In in bcc Mo (lattice diffusion); r2SCAN (remark: this method missed its lab check); activation energy of diffusion, Ea, with any defect formation energy included: 4.10 eV
Mo diffusion along the Σ13 (31-40)[0001] symmetric tilt grain boundary in hcp Ru; RPBE (remark: the same calculation in r2SCAN missed its lab check); activation energy for diffusion along [0001] (including any defect formation energy): 2.79 eV; activation energy for diffusion along [5-720] (including any defect formation energy): 2.88 eV; activation energy difference relative to bulk diffusion, along the easiest direction: -2.10 eV; ΔQ + E_seg for the direction of lowest activation energy, with ΔQ = Qgb − Q_bulk: -2.44 eV
Al diffusion along the Σ13 (320)[001] symmetric tilt grain boundary in fcc Cu; RPBE (remark: the same calculation in r2SCAN missed its lab check); activation energy for diffusion along [001] (including any defect formation energy): 0.74 eV; activation energy for diffusion along [2-30] (including any defect formation energy): 1.31 eV; activation energy difference relative to bulk diffusion, along the easiest direction: -0.90 eV; ΔQ + E_seg for the direction of lowest activation energy, with ΔQ = Qgb − Q_bulk: -1.02 eV